Calculated properties

Task: estimate the r²SCAN+rVV10 result for the reaction N-GaMe2* + NH3 + NH3 → N-GaMe(NH2)* + CH4 + NH3 (co-reactant's ligand exchange; following N-H* + GaMe3 → N-GaMe2* + CH4; the grafted Ga is bonded to one N and one NH2 of the surface) on (0001)-oriented beta-Si3N4 with surface concentrations of 6.0 NH2/nm2 and 6.0 NH/nm2 (1.50 nm² supercell) (remark: other bonds change too).
Answer: length of the newly formed Ga–N bond in the product 1.82 angstrom